Simulation summary

Calculations on holes in rock-salt CaSe (Fm-3m) with r²SCAN+SOC yield a thermoelectric power (TEP) at 900 K with doping of 1e+18 per cubic centimetre of 638 μV K⁻¹, a thermoelectric power (TEP) at 900 K with doping of 1e+19 per cubic centimetre of 441 μV K⁻¹, a thermoelectric power (TEP) at 900 K with doping of 1e+20 per cubic centimetre of 250 μV K⁻¹ and a thermoelectric power (TEP) at 900 K with doping of 1e+21 per cubic centimetre of 105 μV K⁻¹. Calculations on electrons in YMoN3 (Ama2) with r²SCAN+SOC (remark: The undoped crystal's own electrons and holes change the coefficient by 10 μV/K or more up to 10¹⁸ per cm³ at 900 K, and the second set's often at heavier doping and lower temperature too. Those values hang on the gap, and on giving electrons and holes the same relaxation time. r2SCAN usually makes a gap too narrow. HSE06 gives these bands a gap of 1.98 eV) yield a thermoelectric power (TEP) at 300 K with doping of 1e+18 per cubic centimetre of -544 μV K⁻¹, a thermoelectric power (TEP) at 300 K with doping of 1e+19 per cubic centimetre of -347 μV K⁻¹, a thermoelectric power (TEP) at 300 K with doping of 1e+20 per cubic centimetre of -157 μV K⁻¹ and a thermoelectric power (TEP) at 300 K with doping of 1e+21 per cubic centimetre of -25 μV K⁻¹. Calculations on Ca2 Hf1 O6 Sn1 (P2_1/c, #14) with r2SCAN (remark: without LO-TO splitting) yield a highest Γ-point phonon frequency of 765 1/cm. Calculations on Ag1 O4 Se1 (C2/c, #15) with r2SCAN yield a specific heat at constant volume at 298 K of 0.447 J g⁻¹ K⁻¹.